{"compound": "amorphous InGaZnO4", "system": "Zn atom (neighbours O at 1.91, 1.96, 1.99 and 2.24 Å; nearest metal Ga at 2.90 Å), defect-free, quenched sample 2", "method": "r2SCAN", "remark": "not checked against measurements; a learned potential made the glass", "initial-state Zn 1s binding-energy shift (relative to its element's mean in the defect-free film) [eV]": -0.10}